Computed values

Task: estimate the DFT-r2SCAN result for the $\mathrm{Si_{Hf}}$-$\mathrm{Ta_{Hf}}$ complex in baddeleyite-type HfO$_{2}$ (charge +1, C1 symmetry, local vibrational mode: the highest of 2, mainly a stretch of O-Si).
Answer: fraction of the mode's kinetic energy on one O atom 1.64 Å from the defect Si atom 0.73, kinetic energy distribution (KED) fraction for the Si atom in the defect 0.18 and fraction of the mode's kinetic energy on one O atom 1.72 Å from the defect Si atom 0.04

Q: What does ωB97M-V/SMD//B3LYP-D4 with 12 explicit outer waters give for the reaction [In(H$_{2}$O)$_{6}$]³⁺ + C$_{3}$H$_{4}$N$_{2}$ ⇌ [In(C$_{3}$H$_{4}$N$_{2}$)(H$_{2}$O)$_{5}$]³⁺ + H$_{2}$O in aqueous solution (ligand, in any protonation state: pyrazole) (remark: this method missed its lab check; the method's mean absolute error on like measurements is 1.8 log units)?
A: The log K for binding at 25 °C is 2.5 and the standard reaction free energy ΔG° at 25 °C is -14.3 kJ/mol.